| crystal | symmetry | method | first-shell Ba bond distance (max.) [Å] |
|---|---|---|---|
| Ba2CaNb3O9 | No. 65 | PBEsol | 2.927 |